Compound & Symmetry & Functional & Result \\
\hline
monoclinic Sr$_{3}$As$_{2}$F & #15 & r2SCAN with spin–orbit coupling & spin splitting of the valence band 0.00 meV; coefficient α of the SOC-induced valence-band spin splitting 0.00 eV Å; conduction band spin-splitting energy 0.00 meV; spin-splitting coefficient α$_{CB}$ 0.00 eV Å \\
trigonal CsGaNpBr$_{6}$ & #149 & r2SCAN+rVV10 & conduction-band effective mass 28.00 m0 \\